| formula | system | method | remark | result |
|---|---|---|---|---|
| freestanding ZrO$_2$ membrane with (101) faces and 8 cation layers, derived from the polar oIII polymorph (Pca2_1) | polar along c, each face carrying 1 H$_2$O per 37 Å² surface cell | one-shot HSE06 on r2SCAN+rVV10 orbitals and geometries | not checked against measurements; it may have no barrier to the lower form; sensitive to the arrangement of H; only metastable; the k-mesh can miss a band edge | electron affinity (from the bulk band edge, polarization's positive face) 1.21 eV; electron affinity (from the bulk band edge, polarization's negative face) 3.23 eV |
| AlSb | Te$_{Sb}$ center, defect charge of +1 | r²SCAN | - | distance from Te to Al (the 4 nearest Al) 2.77 Å; stretching force constant between Te and Al (the 4 nearest Al) 2.7 eV/Å² |